DFT results

Hf at the bcc Mo Σ19 (116)[11̄0] symmetric tilt boundary, on the Mo site under the strongest compression, 1 solute/0.61 nm²
functional: DFT (r2SCAN)
remark: this method missed its lab check
segregation energy from a substitutional site in bulk Mo (negative if bound): 0.83 eV